Calculated properties

Task: estimate the optB86b-vdW result for ordered Cs0.5Rb0.5VN2 (space group F-43m).
Answer: effective mass of electrons 0.21 mₑ

Q: What does HSE06 give for the point defect Na_Pd in pyrite-type palladium diselenide (on 1 of 8 sublattice sites)?
A: The DOS near E_F (about ±0.4 eV) is 0.418 states/eV per atom.

Task: estimate the HSE06 result for the (110) surface of AuY2P2O (space group C2/m) (11.5 Å thick film).
Answer: calculated E_g 0.74 eV

Task: estimate the PBEsol result for a sheet of Sn3TeSeS4 (remark: doubtful).
Answer: E_vac − E_CBM 5.06 eV